DFT results

When the (100) surface of BaAl4 [I4/mmm] (18.1 Å film) is calculated with DFT-PBEsol, the average nearest-neighbour interatomic distance is 2.828 Å, the film thickness (nucleus to nucleus) is 16.00 Å and the separation of the closest pair of atoms is 2.631 Å. When a freestanding sheet of orthorhombic Sb2Se3 [Pnma] (2 ML) is calculated with PBE+D3(BJ), the average nearest-neighbour interatomic distance is 2.674 Å, the out-of-plane distance between the outermost atoms is 11.23 Å and the average spacing between adjacent layers is 5.966 Å. When a (11-20)-oriented surface of rhombohedral Al2CS [R-3m] (slab thickness = 8.0 Å) is calculated with DFT-PBE, the average nearest-neighbour interatomic distance is 2.110 Å, the film thickness (nucleus to nucleus) is 6.778 Å and the separation of the closest pair of atoms is 1.973 Å. When the (100) surface of RuRh [C2] (5.7 Å film) is calculated with DFT-PBEsol, the average nearest-neighbour interatomic distance is 2.546 Å, the film thickness (nucleus to nucleus) is 4.359 Å and the separation of the closest pair of atoms is 2.494 Å. We ran DFT-PBE on the (100) surface of KZn2Ga2 [P4/nmm] (8.9 Å film) and found that its average nearest-neighbour interatomic distance is 2.783 Å, its film thickness (nucleus to nucleus) is 7.173 Å and its separation of the closest pair of atoms is 2.613 Å. We ran DFT-PBE on the (100) surface of Co2HfSi2 [I4/mmm] (3.7 Å film) and found that its average nearest-neighbour interatomic distance is 2.326 Å, its film thickness (nucleus to nucleus) is 2.520 Å and its separation of the closest pair of atoms is 2.229 Å. When a (100)-oriented surface of orthorhombic Ag3Sn [Pmmn] (slab thickness = 4.8 Å) is calculated with DFT-PBEsol, the average nearest-neighbour interatomic distance is 2.915 Å, the film thickness (nucleus to nucleus) is 2.538 Å and the separation of the closest pair of atoms is 2.910 Å. When the (110) surface of γ-CuI [F-43m] (10.6 Å film) is calculated with DFT-r2SCAN, the average nearest-neighbour interatomic distance is 2.553 Å, the film thickness (nucleus to nucleus) is 8.817 Å and the separation of the closest pair of atoms is 2.524 Å. When a (100)-oriented slab of MnFeGe4 (~9 Å thick, outermost Ge replaced by Si) is calculated with DFT-PBE, the average nearest-neighbour interatomic distance is 2.380 Å, the out-of-plane distance between the outermost atoms is 7.253 Å and the nearest-neighbor distance between a substituted site and the rest of the film is 2.277 Å. We ran DFT-r2SCAN on a (010)-oriented surface of orthorhombic CdHg2Zn2Te5 [Imm2] (slab thickness = 6.7 Å) and found that its average nearest-neighbour interatomic distance is 2.706 Å, its film thickness (nucleus to nucleus) is 5.025 Å and its separation of the closest pair of atoms is 2.605 Å. When a freestanding sheet of monoclinic ZrTi2SnTe8 [P2/m] (3 ML) is calculated with PBE+D3(BJ), the average nearest-neighbour interatomic distance is 2.792 Å, the out-of-plane distance between the outermost atoms is 16.54 Å and the average spacing between adjacent layers is 6.463 Å. We ran PBE+D3(BJ) on a freestanding sheet of 1T-TiSe2 (5 ML) and found that its average nearest-neighbour interatomic distance is 2.543 Å, its out-of-plane distance between the outermost atoms is 26.75 Å and its average spacing between adjacent layers is 5.903 Å. When a (100)-oriented surface of tetragonal MoCoNiCu [I-4m2] (slab thickness = 5.4 Å) is calculated with DFT-PBE, the average nearest-neighbour interatomic distance is 2.476 Å, the film thickness (nucleus to nucleus) is 3.611 Å and the separation of the closest pair of atoms is 2.425 Å. When a freestanding sheet of rhombohedral In2SeS [R3m] (1 monolayer) is calculated with r2SCAN+D3(BJ), the average nearest-neighbour interatomic distance is 2.583 Å, the out-of-plane distance between the outermost atoms is 5.232 Å and the lattice constant a is 3.940 Å. We ran DFT-PBEsol on a (110)-oriented surface of monoclinic WMo6 [C2/m] (slab thickness = 4.3 Å) and found that its average nearest-neighbour interatomic distance is 2.457 Å, its film thickness (nucleus to nucleus) is 3.149 Å and its separation of the closest pair of atoms is 2.434 Å. We ran DFT-PBE on a (100)-oriented surface of orthorhombic YCrO3 (slab thickness = 5.6 Å) (remark: not the ground state) and found that its average nearest-neighbour interatomic distance is 1.969 Å, its film thickness (nucleus to nucleus) is 4.652 Å and its separation of the closest pair of atoms is 1.892 Å. We ran DFT-PBE on the (110) surface of TiCo2Al [P4/mmm] (8.3 Å film) and found that its average nearest-neighbour interatomic distance is 2.460 Å, its film thickness (nucleus to nucleus) is 6.430 Å and its separation of the closest pair of atoms is 2.380 Å. When a (11-20)-oriented surface of hexagonal TiSiC2 [P63mc] (slab thickness = 6.4 Å) is calculated with DFT-PBEsol, the average nearest-neighbour interatomic distance is 1.871 Å, the film thickness (nucleus to nucleus) is 5.059 Å and the separation of the closest pair of atoms is 1.804 Å. We ran DFT-PBEsol on a (100)-oriented surface of orthorhombic Ag2GeS3 [Cmc21] (slab thickness = 5.8 Å) and found that its average nearest-neighbour interatomic distance is 2.286 Å, its film thickness (nucleus to nucleus) is 3.861 Å and its separation of the closest pair of atoms is 2.193 Å. When a freestanding sheet of orthorhombic WTe2 (1 monolayer) is calculated with PBE+D3(BJ), the average nearest-neighbour interatomic distance is 2.748 Å, the out-of-plane distance between the outermost atoms is 4.198 Å, the lattice constant a is 3.453 Å and the b lattice parameter is 6.264 Å. When a (100)-oriented surface of orthorhombic Ba3LaAs2 [Immm] (slab thickness = 4.7 Å) is calculated with DFT-PBEsol, the average nearest-neighbour interatomic distance is 3.086 Å, the film thickness (nucleus to nucleus) is 3.344 Å and the separation of the closest pair of atoms is 2.867 Å. When the (001) surface of MnFe2Co2 [C2/m] (13.3 Å film) is calculated with DFT-PBEsol, the average nearest-neighbour interatomic distance is 2.383 Å, the film thickness (nucleus to nucleus) is 12.19 Å and the separation of the closest pair of atoms is 2.311 Å. When a sheet of InGaS2 [R3m] (3 layers) is calculated with PBE+D3(BJ), the average nearest-neighbour interatomic distance is 2.443 Å, the out-of-plane distance between the outermost atoms is 20.68 Å and the average spacing between adjacent layers is 7.874 Å. When a (11-20)-oriented surface of hexagonal MoP [P-6m2] (slab thickness = 4.8 Å) is calculated with DFT-PBEsol, the average nearest-neighbour interatomic distance is 2.394 Å, the film thickness (nucleus to nucleus) is 3.672 Å and the separation of the closest pair of atoms is 2.333 Å.